formula	space group	method	ΔEf [eV per atom]
VZn2 intermetallic	Cmcm, #63	r²SCAN	-0.08
Rb2CaV2O7 (rubidium calcium vanadium oxide)	P21/c, #14	r²SCAN	-2.74